First-principles data

Q: What does GGA-PBEsol give for the Ba-Pt-Cu compound BaPtCu in No. 187?
A: The computed E_g is 0.00 eV.